According to r²SCAN with HSE06 band edges, a Zr3Au contact on InGaAs2(001) (remark: this method failed its lab check) has a φ_Bn of -0.24 eV and a φ_Bp of 0.76 eV. According to r²SCAN, CuPtWO6 (Pc) has a square root of the per-axis mean-square displacement (MSD) of Cu at 0 K of 0.039 Å, a square root of the per-axis mean-square displacement (MSD) of Pt at 0 K of 0.025 Å, a square root of the per-axis mean-square displacement (MSD) of W at 0 K of 0.026 Å and a square root of the per-axis mean-square displacement (MSD) of O at 0 K of 0.053 Å. According to r²SCAN, BaMg2PdAl (P4/mmm) has a barium electric field gradient (V_zz) of 0.78 ×10²¹ V/m², a Ba-site field-gradient asymmetry parameter of 0.00, a magnitude of C_Q(Ba) of 4.45 MHz, a highest Ba NQR frequency of 2.22 MHz and a Mg-site field-gradient asymmetry parameter of 0.12. According to r²SCAN with HSE06 band edges, Mn on Si's site in α-Si3N4 (P31c) (site 6c at 0.08 0.51 0, in the growth that favours it most) (remark: further charges may be stable) has a defect formation energy of the +1 charge state for E_F at the valence band edge of 1.15 eV.